Simulation summary

[rev-vdW-DF2] SnTe (P42/mmc), fixed PtTe cell: average Fermi velocity = 7.239 10⁵ m/s
[HSE06] SrZn2In (F-43m) (remark: doubtful): average Fermi velocity = 10.20 10⁵ m/s
[WC] Ga2Al (P4/mmm): average Fermi velocity = 10.55 10⁵ m/s
[PBEsol] AuPb (P21/m) (remark: doubtful): average Fermi velocity = 9.528 10⁵ m/s
[AM05] BaGeSi (P-6m2) (remark: doubtful): average Fermi velocity = 4.982 10⁵ m/s
[HSE06] LaScCu2 (Fm-3m) (remark: doubtful): average Fermi velocity = 4.438 10⁵ m/s
[HSE06] W2RuNi (Pmm2), +2% [001] uniaxial strain: average Fermi velocity = 4.249 10⁵ m/s, E_strained − E_unstrained = 6.297 meV per atom, stress along the uniaxial loading direction (positive for tension) = 7.240 GPa
[optB88-vdW] Mg2ZrIn (P4/mmm) (remark: doubtful): average Fermi velocity = 4.300 10⁵ m/s
[HSE06] ScNb2Zn (P4/mmm) (remark: doubtful): average Fermi velocity = 3.405 10⁵ m/s
[PBEsol] Cu3Au-type Cu3Pt (remark: doubtful): average Fermi velocity = 4.964 10⁵ m/s
[HSE06] SrLaPd2 (P4/mmm) (remark: doubtful): average Fermi velocity = 4.302 10⁵ m/s
[r2SCAN] NbRuNiCu (Pmmm): average Fermi velocity = 3.883 10⁵ m/s